Calculated properties

Crystal & Space group & Method & Remark & E_mix (ref. AgBiO3 and LiBiO3, both R-3) [meV atom⁻¹] \\
\hline
rhombohedral LiAgBi2O6 & #146 & SevenNet-l3i5 (machine-learned potential) & doubtful: the cell and its end members may not have kept one structure & 1.736 \\